With r2SCAN meta-GGA, we obtain for BaLaN4 in C2 a permittivity at 633 nm (ε1) of -2.3 and a permittivity at 633 nm (ε2) of 1.1. With r2SCAN meta-GGA, we obtain for Al3Cu2NiSc2Ti in #38 a permittivity at 633 nm (ε1) of -3.6 and a permittivity at 633 nm (ε2) of 22. Calculations on EuNiIO6 in P312 with r2SCAN meta-GGA yield a permittivity at 633 nm (ε1) of 4.2 and a permittivity at 633 nm (ε2) of 0.24. Calculations on Ca3Mg4Pt4 in Immm with r2SCAN meta-GGA yield a permittivity at 633 nm (ε1) of -8.2 and a permittivity at 633 nm (ε2) of 15. With r²SCAN+rVV10, we obtain for AgBa3O in #12 a permittivity at 633 nm (ε1) of -3.0 and a permittivity at 633 nm (ε2) of 6.0. Calculations on Au4Ga in #65 with r2SCAN meta-GGA yield a permittivity at 633 nm (ε1) of -20 and a permittivity at 633 nm (ε2) of 9.6. Calculations on AlCa2Ge3Zn4 in #115 with r2SCAN meta-GGA yield a permittivity at 633 nm (ε1) of 13 and a permittivity at 633 nm (ε2) of 22. With r2SCAN meta-GGA, we obtain for Ir5Nb4Ti in #123 a permittivity at 633 nm (ε1) of 15 and a permittivity at 633 nm (ε2) of 26. With r2SCAN meta-GGA, we obtain for CGe3Y5 in #193 a permittivity at 633 nm (ε1) of 7.2 and a permittivity at 633 nm (ε2) of 13. Calculations on LaPd2 in #63 with r2SCAN meta-GGA yield a permittivity at 633 nm (ε1) of 4.9 and a permittivity at 633 nm (ε2) of 15. Calculations on AsHPaRu in #129 with r2SCAN meta-GGA yield a permittivity at 633 nm (ε1) of 8.9 and a permittivity at 633 nm (ε2) of 18. Calculations on Au6GeSn2 in #12 with r2SCAN meta-GGA yield a permittivity at 633 nm (ε1) of -18 and a permittivity at 633 nm (ε2) of 22.